formula & symmetry & system & method & calculated minimum direct energy gap [eV] \\
\hline
Ag$_{5}$Cl$_{3}$I$_{2}$ & Immm & under biaxial strain of +3% in the (001) plane, other dimensions fixed & HSE06@PBE & 1.853 \\